Simulation summary

Y2Pt3CuSi4 (#115), (112) facet, top layer PtSi, then Y2PtCuSi2
functional: r2SCAN
average surface stress (f_xx + f_yy)/2 (positive in tension): 1.8 N/m

AuAsO4 (#15), (10-1) facet, top layer O, then O and AuAs, from the bulk band edges
functional: r2SCAN
EA: 6.11 eV

RbLaO2 (#166), Va_{Rb}⁰, Rb-rich regime
functional: r2SCAN
formation energy: 3.33 eV

YCuTe2 (P3m1), Cu vacancy, in the growth that favours it most
functional: r2SCAN+rVV10 with HSE06 band edges
formation energy E_f of the defect with charge 0 for a Fermi level at the top of the valence band: 0.18 eV
formation energy E_f of the defect with charge -1 for a Fermi level at the top of the valence band: 0.20 eV

Cs3Au2Br11 (#14), (001) facet, top layer Br, then Br and AuBr, from the bulk band edges
functional: HSE06
EA: 4.96 eV

monoclinic HfO2 (P21/c), Ti on Hf's site next to a vacancy of O
functional: HSE06
complex binding energy (energy released on pairing) for Fermi level at the host's own trapped hole's level: 0.31 eV
complex binding energy (energy released on pairing) for Fermi level in the middle of the gap: 0.51 eV
complex binding energy (energy released on pairing) for Fermi level at the conduction band minimum: -0.14 eV
complex binding energy (energy released on pairing) for neutral pair from neutral constituents: 0.91 eV

Ca4FeN4 (#73), (011) facet, top layer N, then half a plane of N, Ca, Fe, Ca, Ca, 2 N, 2 Ca and N, from the bulk band edges
functional: r2SCAN
EA: 2.31 eV

Y3ZrN4 (Cmmm), (110) surface, ending in half a plane of Y over 2 N
functional: r2SCAN
specific surface energy: 2.29 J m⁻²

CdZnTe2 (#115), Te_{Cd}
functional: r2SCAN+rVV10 with HSE06 band edges
PL FWHM (300 K, hole capture, initial charge -1): 0.45 eV

CrVO4-type InPO4 (#63), Va_{O}, Wyck. 8f, x/a = 0, y/b = 0.25, z/c = 0.06
functional: DD-RSH-CAM
remark: further charges may be stable
(+2/+1) charge transition level above the VBM: 3.03 eV
(+2/+1) charge transition level below the CBM: 3.59 eV
(+1/0) charge transition level above the VBM: 3.26 eV
(+1/0) charge transition level below the CBM: 3.37 eV

α-Al2O3, N_{O}-Va_{Al} complex
functional: PBE0
remark: N_O–v_Al can rearrange into a lower defect; the host may rearrange around v_Al(+1); v_Al can rearrange into a lower defect
complex binding energy (energy released on pairing) for (N_{O}-Va_{Al})⁺⁴ formed from N_{O}⁺³ + Va_{Al}⁺¹: 5.84 eV

Sr3ZnCoO6 (#15), (001) facet, top layer O, then Sr, from the bulk band edges
functional: r2SCAN+U
IP: 4.84 eV